Simulation summary

With PBEsol, we obtain for Sn replacing Al (SnAl) in Cs2AgAlCl6 [Fm-3m, No. 225] (substituted fraction x = 1/4) a substitutional energy of 2.22 eV.